Computed values

Crystal & Space group & Case & Method & Remark & Average electron effective mass [m0] \\
\hline
BaSnHfZrO$_6$ & I$\bar{4}$ & - & DFT (r2SCAN) & doubtful & 0.48 \\
RbAgIn$_2$Br$_8$ & P$\bar{1}$ & at 1 GPa & DFT (PBEsol) & - & 0.34 \\
HfSn3S8 & C2/m & - & PBE+D3(BJ) & - & 0.46 \\
PbZrO$_3$ & Pm$\bar{3}$m & lattice fixed to that of PbTiO$_3$ & DFT (PBEsol) & - & 0.24 \\
Ga$_3$Al$_3$As$_2$Sb$_4$ & Cm & biaxial ε$_∥$ = -0.8%, (100) plane & DFT (PBE) & - & 0.11 \\
Al$_2$InN$_3$ & P$\bar{3}$m1 & biaxial ε$_∥$ = +2%, (0001) plane & PBEsol+D3 & - & 0.34 \\
Ba3WO6 & R-3 & - & DFT (r2SCAN) & - & 1.04 \\
SnGeSi$_4$N$_8$ & Pm & -2.4% strain applied along the [100] axis & PBE+D3 & - & 0.47 \\
SnGe$_2$Si$_3$N$_8$ & C2 & biaxial ε$_∥$ = +2%, (001) plane & mBJ & - & 0.32 \\
PbCdTe2 & Pmn21 & - & GLLB-SC & - & 0.46 \\
BaPbZr$_2$O$_6$ & Cm & - & DFT (PBEsol) & - & 0.66 \\
Mg$_2$Pb$_2$TeSe$_3$ & R3m & - & DFT (PBEsol) & - & 0.47 \\